Sb4As2PNF2 (Cm, No. 8) / PET-MAD-S 1.6 (machine-learned potential) (remark: doubtful: the cell and its end members may not have kept one structure) / ΔE_mix vs. C2/m Sb2AsPF and C2/m Sb2AsNF: 30.75 meV per atom